CaScZn4 (Pmmm), +2% equibiaxial strain in (001)
functional: r2SCAN meta-GGA
DOS near E_F (about ±0.2 eV): 0.550 states/eV per atom
E(ε) − E(0): 6.054 meV atom⁻¹
average of the two in-plane principal stresses (tension taken as positive): 2.454 GPa

N2Sc2Ti (Immm)
functional: DFT (PBEsol)
DOS near E_F (about ±0.2 eV): 0.571 states/eV per atom
arithmetic mean of the Voigt and Reuss shear moduli: 106.2 GPa
E_VRH: 262.8 GPa
ħω_p (directional average): 4.059 eV
orientation-averaged ρλ product: 11.97 10⁻¹⁶ Ω m²
Poisson's ratio (Voigt–Reuss–Hill average): 0.238

kesterite CZGeSe
functional: DFT-LDA
lowest optical phonon frequency at Γ (imaginary shown as negative): 63.88 1/cm

CdO4PbZn (Imma)
functional: r2SCAN meta-GGA
remark: doubtful: the gap is so narrow that the bands may be inverted
direction-averaged hole mass m_h (harmonic mean): 1.712 m0

Zn2GaNO2 (Cmc21)
functional: DFT (PBEsol)
calculated band gap: 1.1 eV

SrCaAuAs (F-43m)
functional: MACE-MPA-0 (machine-learned potential)
remark: without LO-TO splitting
top zone-centre optical mode: 144 1/cm

chalcopyrite AISe, under uniaxial strain of -1.5% in the [110] direction
functional: DFT (PBEsol)
lowest optical phonon frequency at Γ (imaginary shown as negative): 25.54 1/cm

HfN4NbTi2 (I4/mmm)
functional: DFT (PBEsol)
bulk modulus K: 301 GPa

GeMo3Si2 (P4/mmm)
functional: DFT (PBEsol)
volume per atom: 14 Å^3/atom

InGa3N4 (Amm2), +2% biaxial strain in the (001) plane
functional: DFT (PBEsol)
volume per atom: 13 Å^3/atom

TiTa2W3 (P-3m1)
functional: PET-OMat-S (machine-learned potential)
elastic tensor component C44: 59.42 GPa
Poisson's ratio (Voigt–Reuss–Hill average): 0.379
longitudinal sound speed in the polycrystalline material: 4.316 km s⁻¹
polycrystalline transverse sound velocity: 1.903 km s⁻¹
Debye temperature from elastic wave velocities: 249.8 K

Mo3Nb4Ru (P4/mmm)
functional: DFT (PBEsol)
bulk modulus K: 238 GPa